PBEsol run on cubic W in Im-3m, no. 229 (remark: not checked against measurements) finished: W Frenkel pair formation energy (defects far apart) = 13.73 eV